First-principles data

Fr2NpO4 (I4/mmm) was studied in r2SCAN, where its volume per atom equals 21.4 Å³/atom.

Within r2SCAN, NiRh6Al5 (Cmmm) is found to have a mean Bader charge on nickel atoms of 0.23 e, a mean Bader charge on rhodium atoms of -1.77 e and a mean Bader charge on aluminum atoms of 2.08 e.

Sr3Pb(CO3)4 (R32) was studied in r2SCAN, where its E_above_hull equals 59 meV atom⁻¹, its cohesive energy equals 5.80 eV atom⁻¹, its calculated density equals 4.00 g/cc and its ΔE_f with SOC equals -2.145 eV atom⁻¹.

CsBe₂TiF₈ (P1̄, no. 2) was studied in r2SCAN+U, where its Bader volume averaged over Cs sites equals 37.3 Å^3, its Bader volume averaged over Be sites equals 1.3 Å^3, its Bader volume averaged over Ti sites equals 8.0 Å^3 and its Bader volume averaged over F sites equals 16.1 Å^3.